DFT results

[HSE] monoclinic HfO2, Nb-vacancy pair (Nb_Hf–v_O), ground-state configuration in each charge state (remark: not checked against measurements): charge-state -1 relaxation volume, Fermi level pinned to the valence band edge = 0.0 Å³, V_rel (q = -1, EF = CBM) = -0.1 Å³